With HSE06 with 10% exact exchange, we obtain for Cr2F9 (space group P1) (share: 10) an energy gap Eg from HSE06 with a mixing parameter of 10% of 0.00 eV.